With r2SCAN+rVV10//rev-vdW-DF2, we obtain for atomic Br adsorbed on Mo(111) (remark: the same calculation in rev-vdW-DF2 missed its lab check on binding energies) a harmonic ΔG_ads at 200 °C, 10 Pa of -3.34 eV, a harmonic ΔG_ads at 300 °C, 10 Pa of -3.14 eV and a harmonic ΔG_ads at 400 °C, 10 Pa of -2.94 eV.